| compound | theory | remark | TS B···Cl distance (bond cleavage) [Å] | net Bader charge on the adsorbate in the activated complex [e] | E_ZPE(TS) − E_ZPE(IS) [eV] |
|---|---|---|---|---|---|
| BH2Cl* → BH2* + Cl* on Mo(110) | rev-vdW-DF2 | the saddle has no imaginary mode on a rigid slab | 2.02 | -0.82 | -0.03 |